Mo$_{3}$SnS$_{4}$Se$_{4}$ (P3m1), arsenic atom occupying a sulfur lattice site (AsS) (site 2 of 4), 1 of 12 replaced
functional: GFN1-xTB (tight binding)
near-Fermi-level density of states (DOS, window half-width ≈ 0.4 eV): 0.386 states/eV per atom

Ba$_{2}$SrSi$_{3}$O$_{9}$ (R-3m)
functional: r²SCANh
remark: doubtful: it includes the strain energy of another functional's geometry
energy relative to the composition-weighted average of BaSiO$_{3}$ and SrSiO$_{3}$ in their R-3m forms: 12.62 meV per atom

TiW$_{2}$CrN$_{2}$ (P4mm), (1 1 0) surface, d$_{slab}$ = 8.4 Å
functional: GAM
remark: doubtful: it includes the strain energy of another functional's geometry
specific surface energy: 2.17 J/m^2

alpha-cristobalite GeO$_{2}$ (P4$_{1}$2$_{1}$2), phosphorus atom occupying an oxygen lattice site (PO), 1 of 16 replaced
functional: DFT-PBEsol
total spin magnetic moment of the cell: 1 μ_B
maximum local spin moment: 0.467 μ_B